G0W0@r2SCAN gives Sr14Sn3As12 (R3) a theoretical minimum direct G0W0 band gap without excitonic effects of 1.74 eV.

G0W0@r2SCAN predicts that RbScF4 (Pmmn) (gap: G0W0) has a theoretical minimum direct G0W0 band gap without excitonic effects of 11.43 eV.

G0W0@r2SCAN predicts that willemite-type Zn2GeO4 has a theoretical minimum direct G0W0 band gap without excitonic effects of 4.92 eV.

G0W0@r2SCAN gives LiNdTi2O6 (Pmc2_1) (remark: 4f levels left out) a theoretical minimum direct G0W0 band gap without excitonic effects of 5.12 eV.

G0W0@r2SCAN gives TiO(SO4) (C2/c) a theoretical minimum direct G0W0 band gap without excitonic effects of 4.87 eV.

G0W0@r2SCAN predicts that SrDy2O4 (Pnma) (remark: 4f levels left out) has a theoretical minimum direct G0W0 band gap without excitonic effects of 5.99 eV.

G0W0@r2SCAN gives Pr4O4(PO4)Cl (Pmn2_1) (remark: 4f levels left out) a theoretical minimum direct G0W0 band gap without excitonic effects of 6.96 eV.

G0W0@r2SCAN gives SrCaTi2Ge2O10 (P2_1) a theoretical minimum direct G0W0 band gap without excitonic effects of 5.14 eV.